Calculated properties

ordered Nb0.8Ta0.2C (space group Amm2) was studied in DFT (r2SCAN) (remark: doubtful: it includes the strain energy of another functional's geometry), where its formation enthalpy equals -0.27 eV per atom. A neutral Ge-on-Si antisite (Ge(Si)) (site 2 of 3) in ordered Ge0.125Si0.875 (space group R3) (cell size N_atoms = 32) was studied in DFT (r2SCAN), where its DOS within ~0.4 eV of EF equals 0.095 states/eV per atom. Within PBE+D3(BJ), WMo3S6Te2 (space group Pm) is found to have a theoretical density of 6.627 g/cm³, an average nearest-neighbor distance of 2.452 Å, a lattice constant a of 5.557 Å, a lattice parameter b of 3.232 Å, a lattice parameter c of 12.83 Å and a ∠(a, c) of the conventional cell of 90.04 degrees. Within DFT (PBE), the (11-20) surface of Mg2HgZn2Te5 (space group R3m) (9.1 Å film) is found to have an EA of 3.91 eV. A neutral Cu vacancy in Mg3Cu2As2Te (space group P4/mmm) (32-atom cell, from the pure elements) was studied in DFT (PBEsol), where its formation enthalpy equals -0.15 eV. Within DFT (r2SCAN), ordered ZnSe0.75Te0.25 (space group P3m1) is found to have a formation enthalpy of -0.75 eV per atom. Within DFT (PBE), a neutral Al monovacancy (V(Al)) (next to 4 Ag and 8 Al) in AgAl3 (space group C2/m) (cell size N_atoms = 36) is found to have a mean outward displacement of first-shell atoms from the defect site of -0.045 Å and a largest host-atom relaxation distance of 0.105 Å. Within DFT (r2SCAN), Li2Ag2Sn2SbAs3 (space group Fmm2) (remark: doubtful: it includes the strain energy of another functional's geometry) is found to have a formation enthalpy of -0.22 eV per atom. Within DFT (PBEsol), the (110) surface of ZrCoBi (space group F-43m) (10.9 Å film) is found to have an EA of 3.92 eV. The (11-20) face of ordered In0.5Al0.5N (space group R3m) (d_slab = 10.0 Å) was studied in DFT (LDA) (remark: doubtful: it includes the strain energy of another functional's geometry), where its E_surf equals 1.67 J/m2. A sheet of HfZrS2Te2 (space group Pm) (2 layers) was studied in PBE+D3(BJ), where its cleavage energy equals 0.46 J/m2. The (010) face of WTiIr2O8 (space group Immm) (d_slab = 9.7 Å) was studied in PBEsol+U, where its work function Φ equals 5.51 eV.